{"formula": "monoclinic lanthanum tantalate", "sg": "P21/c", "case": "point defect Sn_{Ta}, 1 of 4 replaced", "xc": "r²SCAN", "length of lattice vector a [Å]": 7.693, "unit cell dimension b [Å]": 5.581, "cell length c [Å]": 7.841, "average distance from the dopant site to its 6 nearest neighbors [Å]": 2.060, "ΔV_atom/V_atom [%]": 0.818}
{"formula": "Sr2Ca2Bi2S", "sg": "I4/mmm", "xc": "HSE12", "calculated band gap [eV]": 1.40}
{"formula": "La2BiSbO8", "sg": "I-4", "xc": "r²SCAN", "volume per atom [A^3/atom]": 14.7}
{"formula": "ScCoH3", "sg": "Cmcm", "case": "(100) surface, 3.4 Å film", "xc": "PET-OMat-S (machine-learned potential)", "surface formation energy [J m⁻²]": 1.21}
{"formula": "Cu2Sb2S5", "sg": "C2/m", "xc": "r2SCAN+D3(BJ)", "mean layer spacing [Å]": 8.275}
{"formula": "RuPt2Ni2Al5", "sg": "P4mm", "case": "Sn substituting for Al (site 2 of 5), 4% Sn", "xc": "v2-sregTM", "density of states within about 0.4 eV of the Fermi energy [states/eV per atom]": 0.373}
{"formula": "Sn2Pd3Au2", "sg": "C2/m", "xc": "r2SCAN+SOC", "formation energy per atom [eV/atom]": -0.30}
{"formula": "ZnInAl10", "sg": "C2/m", "xc": "vdW-DF-cx", "density of states within about 0.4 eV of the Fermi energy [states/eV per atom]": 0.347}
{"formula": "CuNiSrSi(11-20) surface", "sg": "P-6m2", "case": "10.1 Å thick film", "xc": "HSE", "E_vac − EF [eV]": 3.21}
{"formula": "TaTi2P", "sg": "Cmcm", "xc": "GGA-PBEsol", "volume per atom [A^3/atom]": 15.1}
{"formula": "Ni4LaCaGe2(11-20) surface", "sg": "P-6m2", "case": "10.2 Å thick film", "xc": "HSE", "remark": "doubtful: it includes the strain energy of another functional's geometry", "surface formation energy [J m⁻²]": 1.36}
{"formula": "platinum ditelluride", "sg": "C2/m", "xc": "rVV10", "mean layer spacing [Å]": 5.970}
{"formula": "Pd7Mo", "sg": "I4/mmm", "xc": "MEAM (force field)", "remark": "without LO-TO splitting", "maximum zone-center phonon frequency (no LO-TO splitting) [cm^-1]": 229}
{"formula": "Ga5PAs3Sb", "sg": "Imm2", "xc": "GGA-PBEsol", "S-wave velocity of the polycrystalline material [km s⁻¹]": 2.823, "θD from elastic constants [K]": 326.9}
{"formula": "AlB2-type NbB2", "sg": "P6/mmm", "case": "Ru substituting for Nb, 25% Ru", "xc": "r²SCAN", "length of lattice vector a [Å]": 3.065, "cell length c [Å]": 3.386, "average distance from the dopant site to its 12 nearest neighbors [Å]": 2.471, "ΔV_atom/V_atom [%]": -0.261}
{"formula": "PdRb2F3Br(110) surface", "sg": "Amm2", "case": "5.4 Å thick film", "xc": "HISS", "remark": "doubtful: the cells may differ in a second way, such as a distortion that only some of them made, so their differences needn't come from the stated change", "calculated band gap [eV]": 4.16}